1. HfPtCuIn (P4₂/mmc): PET-OMat-S (machine-learned potential) V/N 17.7 Å³ per atom
2. GaAl₂Bi₃ (P3m1): PBEsol bulk modulus 43 GPa
3. HoSH (P-6m2): LDA density of states within about 0.2 eV of the Fermi energy 4.318 states/eV per atom, mean Fermi velocity ⟨vF⟩ 0.258 10⁵ m/s, spin polarization P close to the Fermi level -99.05 %, maximum local spin moment 3.830 Bohr magnetons
4. Sr5LaN4 (C2/m): r2SCAN a-axis length 16.63 Å, lattice parameter b 3.797 Å, lattice constant c 7.775 Å, density 4.358 g cm⁻³, nearest-neighbor distance averaged over all atoms 2.563 Å, β angle of the conventional unit cell 100.8 deg
5. TiIn₂AlO₆ (R3), ε_biax = -2% in the (0001) plane: r2SCAN V/N 10.7 Å³ per atom
6. Ba₂PtCu (R3m), biaxially strained by -2.25% in the (0001) plane, cell otherwise fixed: PBEsol density of states within about 0.2 eV of the Fermi energy 0.971 states/eV per atom, mean Fermi velocity ⟨vF⟩ 2.784 10⁵ m/s, E_strained − E_unstrained 9.745 meV per atom, mean biaxial stress (tension positive) -1.897 GPa
7. PdNi₃GeSi₃ (R3), +1% strain applied along the [11-20] axis: SevenNet-0 (machine-learned potential) V/N 12.5 Å³ per atom
8. TiNi₃ (Fm-3m): PBEsol lowest zone-center optical phonon frequency (negative if imaginary) 160.5 cm⁻¹, R(589 nm) 54.24 %, refractive index at 193 nm 0.697
9. La₂Ru₂GaSi (P4mm): HSE06 V/N 22.2 Å³ per atom
10. Ti₃Cu₄ (I4/mmm), -0.8% strain applied along the [001] axis: r2SCAN strain averaged over the two transverse directions 0.272 %
11. double perovskite Ba2ScTaO6 (Fm-3m): MACE-MPA-0+D3(BJ) (machine-learned potential) ΔHf -3.43 eV atom⁻¹
12. Ti₂Ta₅ (R-3m), -1% strain applied along the [11-20] axis: EAM (force field) E_strained − E_unstrained 0.893 meV per atom, longitudinal stress in uniaxial tension (+) or compression (−) -1.617 GPa
13. PbMgSn₂SeS₃ (Cm): PET-OMat-S (machine-learned potential) lowest zone-center optical phonon frequency (negative if imaginary) 45.11 cm⁻¹
14. Ba4Bi2S (I4/mmm), at 3 GPa: MACE-MPA-0 (machine-learned potential) V/N 41.5 Å³ per atom
15. full-Heusler MnCo₂Al, ε_biax = +1.6% in the (110) plane: MACE-MPA-0 (machine-learned potential) V/N 12.0 Å³ per atom
16. FeCo₁₀Ni (Pmm2): HSEsol magnetic moment 1.83 μB per atom